DFT results

B1 Bi1 Ti3 (space group No. 194) by DFT-r2SCAN → small-sphere absorption in water over the 400–700 nm range 14 μm²/μm³, small-sphere absorption in water over the 700–1350 nm range 5.7 μm²/μm³
titanium nitride (Ti<sub>5</sub>N<sub>2</sub>) (space group No. 15) by DFT-r2SCAN → small-sphere absorption in water over the 400–700 nm range 15 μm²/μm³, small-sphere absorption in water over the 700–1350 nm range 5.6 μm²/μm³
N2 Si1 Zr4 (space group No. 63) by DFT-r2SCAN → small-sphere absorption in water over the 400–700 nm range 17 μm²/μm³, small-sphere absorption in water over the 700–1350 nm range 5.2 μm²/μm³
Zn<sub>2</sub>Ga<sub>2</sub>Bi intermetallic (space group No. 139) by DFT-r2SCAN → small-sphere absorption in water over the 400–700 nm range 4.5 μm²/μm³, small-sphere absorption in water over the 700–1350 nm range 1.5 μm²/μm³
Sr<sub>4</sub>Pt intermetallic (space group No. 64) by r2SCAN+rVV10 → small-sphere absorption in water over the 400–700 nm range 60 μm²/μm³, small-sphere absorption in water over the 700–1350 nm range 7.6 μm²/μm³
lanthanum niobium nitride (LaNb<sub>2</sub>N<sub>3</sub>) (space group No. 71) by DFT-r2SCAN → small-sphere absorption in water over the 400–700 nm range 18 μm²/μm³, small-sphere absorption in water over the 700–1350 nm range 6.7 μm²/μm³
MgRh4In3 (space group I4/mmm) by DFT-r2SCAN → small-sphere absorption in water over the 400–700 nm range 19 μm²/μm³, small-sphere absorption in water over the 700–1350 nm range 5.9 μm²/μm³
C1 O1 Zr2 (space group No. 166) by DFT-r2SCAN → small-sphere absorption in water over the 400–700 nm range 40 μm²/μm³, small-sphere absorption in water over the 700–1350 nm range 2.9 μm²/μm³
Sc3TiRh4 (space group P4/mmm) by DFT-r2SCAN → small-sphere absorption in water over the 400–700 nm range 17 μm²/μm³, small-sphere absorption in water over the 700–1350 nm range 6.5 μm²/μm³
Ba<sub>2</sub>PdAuAl<sub>6</sub> intermetallic (space group No. 166) by DFT-r2SCAN → small-sphere absorption in water over the 400–700 nm range 13 μm²/μm³, small-sphere absorption in water over the 700–1350 nm range 4.1 μm²/μm³
L12 Pt<sub>3</sub>Ag by DFT-r2SCAN → small-sphere absorption in water over the 400–700 nm range 14 μm²/μm³, small-sphere absorption in water over the 700–1350 nm range 2.3 μm²/μm³
Ca<sub>4</sub>PtCu intermetallic (space group No. 15) by DFT-r2SCAN → small-sphere absorption in water over the 400–700 nm range 50 μm²/μm³, small-sphere absorption in water over the 700–1350 nm range 5.4 μm²/μm³
calcium indium silicide (Ca<sub>4</sub>InSi<sub>3</sub>) (space group No. 25) by DFT-r2SCAN → small-sphere absorption in water over the 400–700 nm range 13 μm²/μm³, small-sphere absorption in water over the 700–1350 nm range 5.9 μm²/μm³
lanthanum nickel palladium silicide (La<sub>2</sub>Ni<sub>4</sub>PdSi<sub>3</sub>) (space group No. 115) by DFT-r2SCAN → small-sphere absorption in water over the 400–700 nm range 21 μm²/μm³, small-sphere absorption in water over the 700–1350 nm range 6.8 μm²/μm³
hcp lead (space group No. 194) by DFT-r2SCAN → small-sphere absorption in water over the 400–700 nm range 8.9 μm²/μm³, small-sphere absorption in water over the 700–1350 nm range 2.9 μm²/μm³
I2 P1 Pa2 (space group No. 164) by r2SCAN+rVV10 → small-sphere absorption in water over the 400–700 nm range 12 μm²/μm³, small-sphere absorption in water over the 700–1350 nm range 9.8 μm²/μm³
Ti3VGa2C2 (space group P3m1) by DFT-r2SCAN → small-sphere absorption in water over the 400–700 nm range 13 μm²/μm³, small-sphere absorption in water over the 700–1350 nm range 4.8 μm²/μm³
HfNiAu (space group I4mm) by DFT-r2SCAN → small-sphere absorption in water over the 400–700 nm range 8.1 μm²/μm³, small-sphere absorption in water over the 700–1350 nm range 6.3 μm²/μm³
scandium hafnium zinc nitride (Sc<sub>2</sub>HfZnN) (space group No. 123) by DFT-r2SCAN → small-sphere absorption in water over the 400–700 nm range 12 μm²/μm³, small-sphere absorption in water over the 700–1350 nm range 3.9 μm²/μm³
Ta<sub>5</sub>Nb<sub>5</sub>Mo<sub>2</sub> intermetallic (space group No. 12) by DFT-r2SCAN → small-sphere absorption in water over the 400–700 nm range 13 μm²/μm³, small-sphere absorption in water over the 700–1350 nm range 4.8 μm²/μm³
VMn<sub>3</sub>Ru<sub>4</sub> intermetallic (space group No. 47) by DFT-r2SCAN → small-sphere absorption in water over the 400–700 nm range 8.3 μm²/μm³, small-sphere absorption in water over the 700–1350 nm range 3.6 μm²/μm³
IrCu<sub>2</sub>Zn<sub>2</sub> intermetallic (space group No. 15) by DFT-r2SCAN → small-sphere absorption in water over the 400–700 nm range 18 μm²/μm³, small-sphere absorption in water over the 700–1350 nm range 4.5 μm²/μm³
YMg<sub>3</sub>Pd<sub>12</sub> intermetallic (space group No. 123) by DFT-r2SCAN → small-sphere absorption in water over the 400–700 nm range 17 μm²/μm³, small-sphere absorption in water over the 700–1350 nm range 6.7 μm²/μm³
La4PtTeSe2 (space group P2/m) by r2SCAN+rVV10 → small-sphere absorption in water over the 400–700 nm range 13 μm²/μm³, small-sphere absorption in water over the 700–1350 nm range 15 μm²/μm³